Calculated properties

r2SCAN+rVV10 run on 2H-MoSe2, molybdenum-site erbium (Er_Mo) (remark: the spin is unsure) finished: unpaired electrons outside 4f shells (charge -2) = 1, unpaired electrons outside 4f shells (charge -3) = 0.0